[WC] Mg2In7 in P-31m, (0001) surface, 14.6 Å film (remark: doubtful: the k-mesh, or the interpolation on it, may be too coarse): DOS near EF (about ±0.2 eV) = 0.423 states/eV per atom
[LDA] SrPtAs, thin film exposing the (11-20) face, thickness: approx. 11 Å, indexing: ordered cell, substitution: Ba for outermost Sr: DOS near EF (about ±0.2 eV) = 0.468 states/eV per atom
[PBEsol] HfCu2In, thin film exposing the (110) face, thickness of about 9 Å, with substitution of the outermost Cu by Ni: DOS near EF (about ±0.2 eV) = 0.613 states/eV per atom
[LDA] MgSc4Al5(1 0 1) surface in No. 123, thickness t = 12.5 Å: DOS near EF (about ±0.2 eV) = 0.823 states/eV per atom